PBE0-D4//rev-vdW-DF2 predicts that solid Bi(C15H39N4Si3) (C15H39N4Si3 has SMILES C[Si](C)(C)[N-]CCN(CC[N-][Si](C)(C)C)CC[N-][Si](C)(C)C) (molecular crystal, space group R-3, 2 formula units per primitive cell) (remark: the same calculation in rev-vdW-DF2 missed its lab check on differences between like compounds; melting and decomposition are ignored; this method overstates metal-organics' vapor pressures, on average over tenfold) has a log10 of the 25 °C saturation vapor pressure in Pa of -2.1, a log10 of the 100 °C saturation vapor pressure in Pa of 2.1, a log10 of the 150 °C saturation vapor pressure in Pa of 4.1, a log10 of the 200 °C saturation vapor pressure in Pa of 5.6 and a T_subl at p_sat = 1 Torr of 373 K.
RPBE on r2SCAN geometries gives K diffusing by the vacancy mechanism in hexagonal Ti (P63/mmc) (on Ti's site, paired with a vacancy of Ti) (remark: not checked against measurements; a structure wasn't relaxed in its final electronic state) a migration energy for three-dimensional diffusion of 1.27 eV, an energy of the highest solute–vacancy exchange transition state above the lowest-energy solute–vacancy pair of 1.29 eV and a solute–vacancy binding energy (positive = attractive) of 1.12 eV.
optB88-vdW//rev-vdW-DF2 gives the Al–EtCp bond-breaking step Al(N(CH3)2)2(EtCp)* → Al(N(CH3)2)2* + EtCp* on Al/Ir-terminated IrAl(110) (remark: the same calculation in rev-vdW-DF2 missed its lab check; an adsorbate's ring lies on the surface, and has nearly left its metal) an activation barrier relative to the adsorbed reactant of 0.62 eV.
r2SCAN meta-GGA gives In at the (10-13)[1-210] symmetric tilt grain boundary in hcp Ru (one solute atom per 0.67 nm²) (remark: only its sign was checked against measurements; the host has moments that may be an artifact) a Rice-Wang embrittlement energy per solute atom, signed negative for embrittlers and positive for cohesion enhancers, solute not redistributed after cleavage of -1.87 eV and a change in ideal work of separation per area, solute remaining where cleavage leaves it of -0.45 J/m2.